Simulation summary

| Compound | Case | Functional | Remark | Result |
|---|---|---|---|---|
| wurtzite GaN with Ca on 12.5% of the cation sites and Ti on 12.5% of the cation sites | stress-free, one quasi-random Ga36Ca6Ti6N48 cell, single domain | HSE | not checked against measurements | elastic constant C11 284 GPa; elastic constant C12 130 GPa; elastic constant C13 106 GPa; elastic constant C33 275 GPa; elastic constant C44 78 GPa |
| SiO2 | recoiling O atom, α-quartz structure, bonded to 2 Si, 180-atom cell at 0 K, kicked along [0.1 0.09 -0.19 1], 54° from pointing at a bonded neighbour, on a line that passes 1.3 Å from the Si atom 1.0 Å ahead | r2SCAN molecular dynamics | - | greatest kinetic energy of any other atom (after a recoil of 11.9 eV) 0.8 eV; greatest kinetic energy of any other atom (after a recoil of 14.3 eV) 2.1 eV; greatest kinetic energy of any other atom (after a recoil of 15.7 eV) 0.9 eV; greatest kinetic energy of any other atom (after a recoil of 17.2 eV) 1.9 eV |
| N on O's site with added F near the interface of amorphous Al2O3 on amorphous InGaZnO4 | 0.2 Å into the amorphous InGaZnO4 from interface 1 | r²SCAN | one site in one model; one charge is only metastable; the glass itself may hold the carrier; includes a wider rearrangement of the stack; the same calculation in HSE06 missed its lab check | transition level above valence band of amorphous InGaZnO4 (+2/+1) 1.59 eV; transition level above valence band of amorphous InGaZnO4 (+1/0) 2.06 eV; transition level above valence band of amorphous InGaZnO4 (+1/-2) 1.72 eV |
| aqueous reaction H8N4Si2 (SMILES N[Si]1(N)N[SiH2]N1) + H2O → Si(OH)(NH2)2(NHSiH2NH2) | undissociated solutes at 1 mol L⁻¹ in pure water, no explicit solvent molecules | DLPNO-CCSD(T)/CBS//B3LYP-D4 plus ωB97M-V/SMD solvation | checked against only a few measurements | Gibbs energy of reaction at 25 °C -86.2 kJ/mol |
| hexagonal indium nitride | substitutional Ga impurity at the In site | r2SCAN with HSE06 band edges | this method missed its lab check | only stable charge 0.00 e |
| Ti(CH2)(CH3) surface species on an Al3Ti(110) slab with aluminum termination | - | RPBE//rev-vdW-DF2 | the same calculation in rev-vdW-DF2 missed its lab check | formation energy (against Ti(s), CH4(g) and H2(g)) 1.63 eV |
| Sn-doped SiGe (F-43m, 2.2×10²⁰ cm⁻³, 0.926% of Si sites substituted) | ordered-alloy model without spin-orbit coupling, periodic arrangement of neutral dopant atoms, undoped bulk r2SCAN cell dimensions | LAK on r2SCAN geometries | not checked against measurements | band velocity relative to the undoped band's (corrected for the array's band folding, conduction band, at the level that one electron per dopant would reach) 1; spectral weight kept by the unfolded band (conduction band, at the level that one electron per dopant would reach) 99 %; share of the band on Sn (conduction band, at the level that one electron per dopant would reach) 0.6 %; share of the band on the replaced atom before doping (conduction band, at the level that one electron per dopant would reach) 0.4 % |
| β-silicon nitride | substitutional C impurity at the N site, charge -1, Cs symmetry, local vibrational mode: the only one | r²SCAN | may lie within the host's longitudinal optical band | harmonic wavenumber 1177 cm-1; harmonic wavenumber (¹³C in place of ¹²C at the defect's C) 1145 cm-1; harmonic wavenumber (³⁰Si in place of ²⁸Si at a Si 1.73 Å from the defect's C) 1174 cm-1 |